First-principles data

HSE run on WAl₁₂ (Im-3), titanium replacing aluminum, 8.33% Ti doping finished: average DOS within approximately ±0.4 eV of the Fermi level = 0.366 states/eV per atom
r²SCAN+D3(BJ) run on Ti₃Ga (Pm-3n), germanium replacing gallium, sublattice concentration 1/8 finished: average DOS within approximately ±0.4 eV of the Fermi level = 1.238 states/eV per atom
GGA-PBEsol run on ScTiSnN (P-3m1) finished: average DOS within approximately ±0.4 eV of the Fermi level = 0.488 states/eV per atom
r²SCAN+rVV10 run on Sc5GeSe5 (P-1), neutral Sc interstitial, 33-atom cell finished: average DOS within approximately ±0.4 eV of the Fermi level = 0.350 states/eV per atom
BEEF-vdW run on ZrCoSi (Pnma) finished: average DOS within approximately ±0.4 eV of the Fermi level = 0.721 states/eV per atom
LDA run on TiNi₁₂Sb₃ (P4/mmm), gold replacing nickel (site 2 of 5), 4.17% Au doping finished: average DOS within approximately ±0.4 eV of the Fermi level = 0.712 states/eV per atom
GGA-PBEsol run on Cr₃GaTiSe₈ (R3m), neutral gallium interstitial, 26-site supercell finished: average DOS within approximately ±0.4 eV of the Fermi level = 0.323 states/eV per atom, spin polarisation near the Fermi level = -29.27 %, net spin magnetization integrated over the cell = 17.08 Bohr magnetons, highest spin magnetic moment among all atomic sites = 2.709 Bohr magnetons
rVV10 run on Ta2NbMoSe8 (P-6m2), V substituting for Nb, 1 in 4 finished: average DOS within approximately ±0.4 eV of the Fermi level = 0.497 states/eV per atom, spin polarisation near the Fermi level = -2.88 %, net spin magnetization integrated over the cell = 3.711 Bohr magnetons, highest spin magnetic moment among all atomic sites = 1.285 Bohr magnetons
HSE run on HfZr3MoC5 (R3m), B substituting for C (site 3 of 5), 1 in 15 finished: average DOS within approximately ±0.4 eV of the Fermi level = 0.182 states/eV per atom
r²SCAN+D3(BJ) run on TiCu₂Al (P4mm) finished: average DOS within approximately ±0.4 eV of the Fermi level = 0.415 states/eV per atom
HSE run on Hf₄ZrN₄ (I4/m), neutral nitrogen vacancy defect, 36-site supercell finished: average DOS within approximately ±0.4 eV of the Fermi level = 0.300 states/eV per atom
HSE run on Y6Sb2AsTe3 (P-1) finished: average DOS within approximately ±0.4 eV of the Fermi level = 0.309 states/eV per atom
GGA-PBEsol run on ScRh2Pt (P4/mmm) finished: average DOS within approximately ±0.4 eV of the Fermi level = 0.861 states/eV per atom, GH = 114.6 GPa, Hill Young's modulus EH = 292.8 GPa, elastic modulus C11 = 329.4 GPa, elastic modulus C12 = 158.2 GPa, elastic modulus C13 = 170.2 GPa
HSE run on LaRu₂GeP (I4mm), neutral lanthanum interstitial, 25-site supercell finished: average DOS within approximately ±0.4 eV of the Fermi level = 0.263 states/eV per atom
GGA-PBEsol run on Co₂AlSi₂ (P-3m1), palladium replacing aluminum, sublattice concentration 1/6 finished: average DOS within approximately ±0.4 eV of the Fermi level = 0.454 states/eV per atom
HSE run on La₂TaIr₃Si₄ (P-4m2) finished: average DOS within approximately ±0.4 eV of the Fermi level = 0.460 states/eV per atom